Calculated properties

amorphous InGaZnO₄ cooled from the melt at 3 K/ps, O atom (bonded to 2 In, 1 Ga and 1 Zn at 1.90 to 2.19 Å), quenched structure 3, no defects; r2SCAN (remark: such values missed their lab check; a learned potential made the glass; the sign means little, as η is near 1); ¹⁷O quadrupolar coupling constant C_Q -2.18 MHz; asymmetry ηQ of the quadrupole coupling tensor 0.95
methylated amorphous SiO2 (a model of SiOCH), with 2.8 Si-CH3 and 1.4 OH per nm², (cyclopentadienyl)trimethoxohafnium adsorbed, 1.45 nm² cell; r2SCAN+rVV10 (remark: one patch of a glass that a learned potential made; the slab may have a lower form); difference in cell dipole moment, after minus before adsorption (positive if its positive end points outward) 0.39 e Å; shift in the adsorption energy due to zero-point vibrations 0.12 eV; entropy change on adsorption (harmonic approximation, 250 °C, 1 bar) -264 J/(mol K)
bare Mo(110) surface, reaction HfCp(NMe2)3 → Hf(NMe2)3* + C5H5* (HfCp(NMe2)3 = (cyclopentadienyl)tris(dimethylamido)hafnium), surface cell area 1.12 nm²; r2SCAN+rVV10 (remark: crowded by its periodic images; the saddle covers only part of the step); smallest of the 5 scissile hafnium–carbon bond distances at the transition state 2.23 Å; longest hafnium–carbon distance in the transition state among the 5 such bonds broken in the reaction 4.41 Å; lower bound on the imaginary frequency of the transition state 36 cm⁻¹
a-Si₃N₄ surface bearing 4.3 NH₂ groups and 4.3 NH groups per nm², reaction C5H7O2* + H2 → Hacac + H* at a full inhibitor layer of acetylacetone (enol) (bound by Hacac + NH2* → C5H7O2* + NH3; 3.4 per nm²), cell footprint 1.16 nm², gas pressure set to 10 Pa; transition-state theory on rev-vdW-DF2//r2SCAN+rVV10 (remark: r2SCAN+rVV10 missed its lab check on layers' densities and losses; a higher saddle may lie on the way; its edge-sharing tetrahedra may be unusually reactive; one patch of a glass that a learned potential made; the loss may only thin the layer; the slab has a lower form); log10 of the net rate per site in s⁻¹ at 150 °C, ignoring competing reactions -20.4; log10 of the net rate per site in s⁻¹ at 250 °C, ignoring competing reactions -16.0; log10 of the net rate per site in s⁻¹ at 350 °C, ignoring competing reactions -13.0; log10 of the net rate per site in s⁻¹ at 450 °C, ignoring competing reactions -10.8
hafnium oxide (HfO₂), O recoil, monoclinic baddeleyite structure, axes a < b < c, β = 99°, bonded to 4 Hf, 192-atom cell at 0 K, kicked along [-1 0.34 0.28], 20° from pointing at a bonded neighbour, on a line that passes 0.7 Å from the Hf atom 2.0 Å ahead; r2SCAN molecular dynamics (remark: not checked against measurements); excess energy of the relaxed damaged cell over the undamaged cell following a recoil of 29.7 eV 4.91 eV
H-covered Ru(0001) (θ = 1 ML, fcc sites), F atom (in HF, which has no bond to the surface; bonded to H) of reacted atomic F (turned into HF (with H from the slab, with no bond to the surface)), coverage = 0.99/nm2; r2SCAN+rVV10 (remark: other products may be lower); interatomic distance between bonded F and H atoms 0.94 Å; height relative to the topmost heavy atom of the surface before adsorption 3.1 Å